Formula; Space group; System; Functional; Remark; Result
rhombohedral perovskite lanthanum aluminum oxide; -; iron replacing aluminum (Fe_Al), total magnetic moment 5 μB for q = 0 and 4 μB for q = -1; HSE; -; "E(0/−) - E_VBM 3.68 eV; E_CBM - E(0/−) 1.79 eV"
rhombohedral Bi2Se3; R-3m; interstitial C; r²SCAN+rVV10 with HSE06 band edges; "a lower state may be missing; spin-orbit coupling matters here, and is left out; a charge may not be stable; this method missed its lab check"; "E(+/0) - E_VBM 0.53 eV; E_CBM - E(+/0) 0.28 eV"
Co adatom defect on a suspended 1T-SnS2 monolayer; -; -; r²SCAN+rVV10; "the adatom has sunk in, nearly as a split interstitial; such values missed their lab check"; "E(+/0) - E_VBM 1.31 eV; E_CBM - E(+/0) 0.64 eV; defect level ε(+1/0) with respect to the vacuum level -5.80 eV"
InAl3As4; P-43m; Hf on In's site, an ordered alloy; r²SCAN with HSE06 band edges + a polaron self-interaction correction; "spin-orbit coupling matters here, and is left out; less sure for a partly filled d or f shell; this method missed its lab check"; "E(+/0) - E_VBM 1.64 eV; E_CBM - E(+/0) 0.51 eV"
hafnium zirconate; #7; hydrogen–tungsten defect pair (H_i–W_Hf), spin state with total moment 1 μB for defect charge -2 and 0 μB for defect charge -3, metastable form of the defect at charge -2; HSE; -; "E(2−/3−) - E_VBM 4.81 eV; E_CBM - E(2−/3−) 0.81 eV"
interstitial O in amorphous Ga-Zn oxide (Ga:Zn = 1:5); -; at a site where it rests at charge 0 as a peroxide ion, with O bonded to Zn at 1.93 Å, Zn at 2.08 Å, and O bonded to Zn at 1.94 Å, Zn at 1.98 Å; r²SCAN; "a learned potential made the glass; not checked against measurements, and a related check on crystals missed; one site in one model; includes a lasting rearrangement of the glass"; E(0/2−) - E_VBM 0.28 eV
2H-MoSe2; P63/mmc; Sr on Mo's site; DD-RSH-CAM; not converged with the cell's size; "E(0/−) - E_VBM 0.08 eV; E_CBM - E(0/−) 1.30 eV; E(−/2−) - E_VBM 0.97 eV; E_CBM - E(−/2−) 0.42 eV"
MgZn3Se4; #215; phosphorus replacing selenium (P_Se), atomically ordered alloy; HSE; "the host's gap may be too narrow; not checked against measurements"; "E(+/0) - E_VBM 0.41 eV; E_CBM - E(+/0) 2.23 eV; E(0/−) - E_VBM 0.74 eV; E_CBM - E(0/−) 1.90 eV"